We ran PBEsol on rescaled r²SCAN geometries on a freestanding 2.99-nm-thick (100)-oriented thin film of cubic Nb (space group Im-3m) (18 monolayers, 300 K, transport along [001]) (remark: not checked against measurements) and found that its G_ball/W (ΔE_F = -0.2 eV) is 64.9 G₀/nm, its G_ball/W (ΔE_F = -0.1 eV) is 59.7 G₀/nm, its G_ball/W (ΔE_F = +0.1 eV) is 50.3 G₀/nm and its G_ball/W (ΔE_F = +0.2 eV) is 43.2 G₀/nm.
When a freestanding 1.22-nm-thick (11-20)-oriented thin film of hexagonal Ru (space group P63/mmc) (9 monolayers, 300 K, transport along [0001]) is calculated with r2SCAN (remark: not checked against measurements; magnetic here, unlike the bulk, perhaps spuriously; functionals differ widely on its moments), the G_ball/W (ΔE_F = -0.2 eV) is 15.7 G₀/nm, the G_ball/W (ΔE_F = -0.1 eV) is 16.3 G₀/nm, the G_ball/W (ΔE_F = +0.1 eV) is 17.9 G₀/nm and the G_ball/W (ΔE_F = +0.2 eV) is 17.7 G₀/nm.
We ran r2SCAN on a free-standing 0.67 nm thick (010) film of NiSi (space group Pnma) (4 atomic layers, with 3.5 N atoms/nm² adsorbed in an ordered layer on the top face, 300 K, current along [100]) (remark: not checked against measurements) and found that its G_ball/W (ΔE_F = -0.2 eV) is 3.21 G₀/nm, its G_ball/W (ΔE_F = -0.1 eV) is 3.42 G₀/nm, its G_ball/W (ΔE_F = +0.1 eV) is 3.73 G₀/nm and its G_ball/W (ΔE_F = +0.2 eV) is 3.43 G₀/nm.
We ran PBEsol + non-self-consistent spin-orbit coupling on rescaled r²SCAN geometries on a freestanding 2.32-nm-thick (110)-oriented thin film of cubic RhAl (space group Pm-3m) (11 monolayers, 300 K, transport along [1-10]) (remark: not checked against measurements) and found that its G_ball/W (ΔE_F = -0.2 eV) is 10.4 G₀/nm, its G_ball/W (ΔE_F = -0.1 eV) is 10.2 G₀/nm, its G_ball/W (ΔE_F = +0.1 eV) is 11.3 G₀/nm and its G_ball/W (ΔE_F = +0.2 eV) is 13.1 G₀/nm.
We ran PBEsol + non-self-consistent spin-orbit coupling on rescaled r²SCAN geometries on a freestanding 0.86-nm-thick (0001)-oriented thin film of hexagonal Os (space group P63/mmc) (4 monolayers, 300 K, transport along [11-20]) (remark: not checked against measurements) and found that its G_ball/W (ΔE_F = -0.2 eV) is 16.3 G₀/nm, its G_ball/W (ΔE_F = -0.1 eV) is 15.9 G₀/nm, its G_ball/W (ΔE_F = +0.1 eV) is 15.9 G₀/nm and its G_ball/W (ΔE_F = +0.2 eV) is 15.8 G₀/nm.
We ran RPBE on rescaled r²SCAN geometries on a free-standing 1.74 nm thick (112) film of TaP (space group I41md) (16 atomic layers, unlike faces with the top one Ta-terminated, 300 K, current along [11-1]) (remark: not checked against measurements; functionals differ widely on its moments) and found that its ballistic Landauer conductance per width is 3.17 G₀/nm, its G_ballistic/A is 0.140 ×10¹⁵ S/m², its per-area ballistic conductance ratio (G/A)/(G/A)_bulk is 4.55, its conductivity relative to bulk at the same constant relaxation time is 2.24 and its percentage of ballistic conductance carried by majority-spin electrons is 46 %.
When a freestanding 1.86-nm-thick (111)-oriented thin film of cubic Cu (space group Fm-3m) (9 atomic layers thick, top surface covered by an ordered fluorine overlayer at 9 atoms nm⁻², T = 300 K, current ∥ [1-21]) is calculated with RPBE on rescaled r²SCAN geometries (remark: not checked against measurements), the ballistic Landauer conductance per width is 23.0 G₀/nm, the G_ballistic/A is 0.934 ×10¹⁵ S/m², the per-area ballistic conductance ratio (G/A)/(G/A)_bulk is 0.870, the conductivity relative to bulk at the same constant relaxation time is 0.735 and the ballistic conductance relative to the clean film along the same crystal direction is 0.889.
We ran RPBE on rescaled r²SCAN geometries on a free-standing 3.08 nm thick (100) film of Ir (space group Fm-3m) (16 atomic layers, 300 K, current along [011]) (remark: not checked against measurements) and found that its G_ball/W (ΔE_F = -0.2 eV) is 63.8 G₀/nm, its G_ball/W (ΔE_F = -0.1 eV) is 64.9 G₀/nm, its G_ball/W (ΔE_F = +0.1 eV) is 68.3 G₀/nm and its G_ball/W (ΔE_F = +0.2 eV) is 67.1 G₀/nm.